Calculated properties

MoCl4(ads) → MoCl3(ads) + Cl(ads) on Mo3Si(110) (Si termination, Si precoverage 8.9 nm⁻²), slab cell with a surface area of 1.35 nm²; harmonic transition-state theory on RPBE//rev-vdW-DF2 (remark: no saddle was found on the path; may be too fast, as any rise to the separated fragments isn't counted); log₁₀ of the forward rate constant kf (s⁻¹) at 200 °C: 13.0; log₁₀ of the forward rate constant kf (s⁻¹) at 300 °C: 13.1; log₁₀ of the forward rate constant kf (s⁻¹) at 400 °C: 13.1; log₁₀ of the surface reaction probability per collision from the gas phase at 300 °C: -1.4
monolayer SnS in the SnS-type structure, at -4% biaxial strain, in a form that is relaxed from a start with the two planes slid opposite ways, and the metals close together between the chalcogens, on the polar form's lattice; PBEsol (remark: not checked against measurements; the gap closes, so it's sensitive to the k-mesh; it has no polar well); total energy with respect to the polar structure: 519.68 meV per 4-atom cell
cobalt aluminide (CoAl) in Pm-3m, no. 221, (2 1 1)-oriented surface, 16.1 Å slab model cleaved along a stepped path, 4.88 Å by 7.98 Å cell, Al atom 2.13 Å deeper than the atom nearest the vacuum; r2SCAN; Bader effective charge Q: 1.80 e; closest Al-Co contact: 2.414 Å
cubic yttrium oxide, complex of Zr replacing Y and a missing Y atom, charge -1, spin 1/2, on the Y site with 6 O at a mean 2.28 Å and the Y site with 6 O at a mean 2.28 Å, about C1 symmetry, nucleus: Y with 6 O at 2.20 to 2.37 Å, 2.28 Å from the atom with the most spin; HSE06 (remark: this charge is never the stable one; the isotropic part lacks core polarization); ⁸⁹Y isotropic hyperfine coupling constant: 7.61 MHz; axial component b of the ⁸⁹Y hyperfine tensor (where A∥ = a + 2b): -0.16 MHz
Sb-substituted cubic SrTiO3 (Pm-3m) ([Sb] = 6.2×10²⁰ cm⁻³, 3.7% of Ti sites), neutral dopants on a regular lattice, r2SCAN cell of the dopant-free crystal, SOC off; TASK on r2SCAN geometries (remark: not checked against measurements; forms that distort the whole host were lower); EF − EC (rigid-band approximation, undoped host at the same electron concentration): 0.102 eV; DOS at the Fermi level in the rigid-band approximation (undoped host, same electron density): 1e+22 per eV per cm³
H/Si(100)-(2×1) with H-Si-Si-H dimers, etch step (*Si)2(*SiH)SiH + H(g) → (*Si)2SiH2 + *SiH (H• breaking the Si-Si dimer bond; doped with P; P in place of a subsurface Si, two bonds from the site), A_cell = 1.18 nm²; HSE06-D3(BJ)//r2SCAN+rVV10 (remark: for very heavy doping, and the dopant's effect is uncertain by about 0.1 eV; its k-points omit Γ, so the gap may be too wide); theoretical thin-slab energy gap with the products still on the surface, taking surface states into account: 1.41 eV
zinc-blende gallium arsenide, Be replacing Ga, lowest-energy configuration for each charge state; HSE06; elastic dipole P at charge -1, Fermi level at the valence band maximum, with Pij = P δij (positive for expansion of the host): -6.0 eV
layered hexagonal (held flat) GaN with Mg on 8.33% of the cation sites and Si on 8.33% of the cation sites, clamped to the wurtzite phase's (0001) plane at +2% biaxial strain, one quasi-random Ga40Mg4Si4N48 cell; r2SCAN+rVV10; mean Bader net atomic charge on gallium: 1.70 e; mean Bader net atomic charge on magnesium: 1.70 e; mean Bader net atomic charge on silicon: 3.13 e; mean Bader net atomic charge on nitrogen: -1.82 e
α-cristobalite SiO2(101) with 4.9 F per nm², ligand transfer F* + B(OCH3)3 → OCH3* + BF(OCH3)2, which hands OCH3 to a top Si atom (originally bonded to 3 O and 1 F), 1.63 nm² cell; rev-vdW-DF2//r2SCAN+rVV10 (remark: not checked against measurements); pre-reaction adsorption energy, negative for a bound state: -0.32 eV; overall reaction energy, separated reactants to separated products: 0.10 eV; reaction energy before product desorption, relative to the separated reactants: -0.24 eV; desorption energy of the volatile product: 0.33 eV
GaN (wurtzite), Zn content 16.7% and Si content 16.7% of cation sites, film orientation (0001), +2% biaxial strain, single quasi-random Ga32Zn8Si8N48 supercell, lowest unconstrained path located for switching 48 formula units; HSE06 on r2SCAN+rVV10 geometries; theoretical electronic band gap (at the transition state): 2.69 eV
Mn-for-Al substitution at the Σ11 (113)[1-10] STGB of L1₂-ordered Al3Sc, number of solute atoms per unit GB area = 1.81 nm⁻²; PBEsol; local magnetic moment on the Mn solute: 3.16 Bohr magnetons
bare hex-La2O3(0001), ordered monolayer of the sulfonic acid C10H5F17O3S (R-SO3H → RSO3* + H*, R = 1H,1H,2H,2H-perfluorodecyl, H* on a surface anion), areal density 2.99 nm⁻², 2-molecule supercell; BEEF-vdW on rev-vdW-DF2 geometries (remark: this kind of calculation missed its lab check; such changes were mostly too negative; includes a rearrangement of the surface); coating-induced vacuum level shift without band bending: -0.34 eV
reaction MoO2(acac)2* + O* → MoO2(CH3C(O)CC(CH3)O)(acac)* + OH* on Mo(110) precovered with 9.1 O per nm², 1.75 nm² cell, acac: acetylacetonate; rev-vdW-DF2 (remark: this method missed its lab check on clean surfaces' barriers); ETS − EIS, with the reactants adsorbed separately as the initial state: 1.57 eV
amorphous Mo36Si54N10, melt-quenched; PBEsol (remark: a learned potential made the glass); typical nearest-neighbor distance rNN among N atoms: 2.77 Å; characteristic distance from N to its nearest Mo neighbour: 2.13 Å; characteristic distance from N to its nearest Si neighbour: 1.77 Å; typical nearest-neighbor distance rNN among Mo atoms: 2.84 Å; characteristic distance from Mo to its nearest Si neighbour: 2.45 Å; typical nearest-neighbor distance rNN among Si atoms: 2.47 Å
SiN:H (Si-rich, amorphous, H content 13 at.%, model Si52N56H16), reaction Si-Si + HCl → Si-Cl + H-Si of one molecule with one Si-Si bond, single representative site, bond length 2.41 Å, nearest neighbors 1 H, 2 N and 1 Si for the attacked Si and 3 N and 1 Si for the leaving Si, whose other bonds lie at 107°, 110° and 111° to the breaking bond; r2SCAN on r2SCAN+rVV10 geometries (remark: barely checked against measurements; the glass is a bond-switching model; other bonds change too; probably about 0.2 eV too low, to judge by coupled cluster on molecules); TS energy (relative to the isolated molecule and bare glass): 2.61 eV; transition-state energy above the molecule's lowest state beside the bond: 0.71 eV
amorphous In-Ga-Zn-O (In:Ga:Zn = 3:1:1), O atom (bonded to 3 In and 1 Zn; 3.78 Å from the defect) at interstitial H (charge -1; as a hydroxyl; nearest metals In at 2.4 Å, In at 2.7 Å, In at 2.7 Å, In at 3.0 Å and Ga at 3.2 Å); HSE06 on r2SCAN geometries (remark: such values missed their lab check; a learned potential made the glass; the structure isn't a minimum in HSE06; it may ionize in a larger cell; metals trap two of the electrons, and in HSE06 such forms are almost never as stable as charge +1); ¹⁷O quadrupole coupling constant (C_Q): -2.97 MHz
gaseous Co(CO)(NO), name: carbonyl(nitrosyl)cobalt; binary-encounter-Bethe (BEB) theory on G0W0 levels//ωB97X-D3(BJ) (remark: not checked against measurements; spin-contaminated); total EI cross section (8 eV): 0.00972 Å²; total EI cross section (10 eV): 0.331 Å²; total EI cross section (12 eV): 0.868 Å²; total EI cross section (15 eV): 1.64 Å²; total EI cross section (20 eV): 3.34 Å²; total EI cross section (30 eV): 6.27 Å²
iridium monosilicide (IrSi) in Pnma, no. 62, fluorine trapped by the silicon vacancy; RPBE on rescaled r2SCAN geometries (remark: not checked against measurements); log₁₀(N_vac/N_host) for a trapped F fraction of 0.5 at T = 100 °C: -28.9; log₁₀(N_vac/N_host) for a trapped F fraction of 0.5 at T = 400 °C: -16.4; log₁₀(N_vac/N_host) for a trapped F fraction of 0.5 at T = 800 °C: -10.6
•N≡Ga3 dangling bond with an added F, near the interface of Si3N4 on polar-face GaN, 1.0 Å deep in GaN, interface 2, N-face (000-1) GaN/Si3N4; r2SCAN (remark: one site in one model; the site was built around H, so may be tight; a lower structure may be missing; a nearby site is lower; a lower state of another sort isn't counted; not checked against measurements); energy released on binding a free F atom, with the defect in charge state 0 both before and after: 2.79 eV; F binding energy Eb (free-atom reference, EF at the GaN VBM, positive = bound): 2.79 eV
S adsorbed on clean Ru(10-10), coverage 13.1 nm⁻², 0.92 nm² slab cell; r2SCAN+rVV10 (remark: a rebuilt layer, which a real surface needn't reach; from a provisional projection; r2SCAN+rVV10's magnetism here may be an artefact); average back-bond ICOHP to Ru before surface modification (bonds that stay intact, surface Ru that receives 2 added S): -1.57 eV; mean ICOHP of the intact Ru–Ru back bonds after modification, for surface Ru bonded to 2 added S: -1.41 eV
zirconium nitride (ZrN) in Fm-3m, no. 225, relaxed (110)[1-10] shear, constant hydrostatic P = 4 GPa, stress and strain measured from the pressurized state; r2SCAN (remark: not checked against measurements; approximate; only a few wavevectors were tested); soft-phonon-limited theoretical strength (true stress): 24.4 GPa; critical engineering shear strain γc for the first lattice instability: 12.0 %
beta-gallium oxide, complex of Mg replacing Ga and S replacing O, lowest-energy configuration for each charge state; HSE06 (remark: not checked against measurements); variation in defect formation energy with Fermi level at the top of the valence band, charge state +1, isotropic volume change of -1.5%: 210 meV; variation in defect formation energy with Fermi level at the top of the valence band, charge state +1, isotropic volume change of +1.5%: -211 meV; strain-induced shift in formation energy under -2% in-plane biaxial strain on (001), q = +1, EF = E_VBM: 272 meV; strain-induced shift in formation energy under +2% in-plane biaxial strain on (001), q = +1, EF = E_VBM: -179 meV; strain-induced shift in formation energy for charge state q = +1 with EF at the valence band maximum, uniaxial stress along [100], ε = -1%: -15 meV; strain-induced shift in formation energy for charge state q = +1 with EF at the valence band maximum, uniaxial stress along [100], ε = +1%: 19 meV
titanium monosilicide (TiSi) in Pnma, no. 62, Sb diffusing by the vacancy mechanism, substituting for Si, with an Si vacancy partner, cell setting b < c < a; PBEsol on r2SCAN geometries (remark: the same calculation in r2SCAN missed its lab check); extrinsic diffusion activation energy (fixed vacancy concentration): 2.94 eV
formation of [La(C5H7O2)(OH)(H2O)5]⁺(aq) from [La(C5H7O2)(H2O)7]²⁺(aq) with release of H⁺ and H2O into solution, ligand, in any protonation state: acetylacetonate; r2SCAN-D4/SMD//B3LYP-D4 with 12 explicit outer waters (remark: the same calculation in ωB97M-V/SMD missed its lab check; the method's mean absolute error on like measurements is 2.6 log units); pKa value at 25 °C: 8.9
amorphous indium zinc oxide with an atomic In:Zn ratio of 2:1, O atom (neighbours In at 2.21 Å (which has 5 O), In at 2.29 Å (5 O), In at 2.31 Å (5 O), In at 2.39 Å (5 O); 1.84 Å from the defect) at an O vacancy (charge +2; the missing O was bonded to 4 In and 1 Zn; nearest metals In at 2.3 Å, In at 2.3 Å, Zn at 2.4 Å, In at 2.4 Å and In at 2.5 Å); LAK with a full core hole on r2SCAN geometries (remark: such values missed their lab check; a learned potential made the glass); ΔE_onset (O K-edge XAS, relative to the same atom without the defect): 0.07 eV; O K-edge XAS centroid shift vs. the same atom in the defect-free structure: -0.69 eV
reaction Ir(EtCp)(cod)* → Ir(EtCp)* + cod* on Ir(211) precovered with 7.7 O per nm², 1.82 nm² cell, cod: 1,5-cyclooctadiene; RPBE//rev-vdW-DF2 (remark: any barrier to entering the layer is left out); ETS − E(gas-phase reactant): 1.29 eV
bare Pnma-NiSi(010) (shortest cell edge along b), F atom (bonded to S; one of 3 alike) of intact adsorbed SF4, coverage 0.89 × 10¹⁴ cm⁻²; r2SCAN on r2SCAN+rVV10 geometries (remark: the thin slab distorts; the surface is metastable, as it has a lower form; at best metastable, as a reacted form is lower); ground-state Bader charge of F: -0.65 e; Bader charge of F with the core hole (hole charge included): 0.02 e; extra electrons in the adsorbate's Bader volumes with the core hole relative to the ground state (overestimate of charge transfer): 0.66; max–min spread in initial-state F 1s chemical shifts among like atoms: 0.42 eV
P42/nmc tetragonal HfO2:(La,H), La on 6.25% of cation sites, H on 3.12% of anion sites, unstressed, disorder represented by a single Hf30La2O62H2 quasirandom cell; PBEsol (remark: the same calculation in r2SCAN+rVV10 missed its lab check; the tetragonal cell is distorted, and is tetragonal only on average); energy difference from the polar Pca2_1 phase, E − E(Pca2_1): 55.3 meV per formula unit
amorphous indium gallium oxide with an atomic In:Ga ratio of 1:2, Ga atom (bonded to 5 O; 3.52 Å from the defect) at interstitial H (charge -1; as H on metal; nearest metals In at 1.8 Å, Ga at 1.9 Å, Ga at 2.6 Å, In at 2.7 Å and Ga at 3.2 Å); HSE06 on r2SCAN geometries (remark: such values missed their lab check; a learned potential made the glass; usually not the lowest form at this charge); C_Q(⁷¹Ga): -11.1 MHz
cobalt monosilicide (CoSi) in P213, no. 198, bromine trapped by the cobalt vacancy, 7 Si and 6 Co around the bromine atom; PBEsol on rescaled r2SCAN geometries (remark: not checked against measurements; the small cell strains the interstitial, raising its energy); interstitial Br–vacancy binding energy without zero-point correction (positive = attractive): 4.31 eV; vacancy trap binding energy for the bromine interstitial (attraction positive, r2SCAN ZPVE included): 4.32 eV
polar orthorhombic (Pca21) ZrO2 with Sr on 6.25% of the cation sites and compensating vacancies on 3.12% of the O sites, biaxially strained (-2%) (111) film, single Zr30Sr2O62 SQS, coherent polarization reversal, O-crossing path through Pbcm (cation planes traversed); PBEsol (remark: not checked against measurements); polarisation switching barrier: 111.3 meV per formula unit; E_reversed − E_initial (dopants fixed in place): 2.4 meV per formula unit; Ps along c (ΔP/2): 63.4 μC cm⁻²
bare (-111) surface of monoclinic ZrO2, Si atom (bonded to 2 H and 2 N, and to O of the surface) of intact adsorbed SiH2(NEt2)2, coverage 0.75 × 10¹⁴ cm⁻²; PBEsol ΔSCF on r2SCAN+rVV10 geometries (remark: not checked against measurements); shift in Si 2p3/2 binding energy from Si bonded to 2 H and 2 N in gas-phase SiH2(NEt2)2: -0.14 eV